Computed values

With r²SCAN, we obtain for a Br-for-N substitution (BrN) in ordered In0.125Al0.875N in Cm, monoclinic (an ordered alloy, on the 2a site with 4 Al neighbours at a mean 1.94 Å) a distance from the Br atom to its nearest neighbour, Al (charge +2) of 2.40 Å and a displacement of the Br atom from the lattice site (charge +2) of 0.09 Å.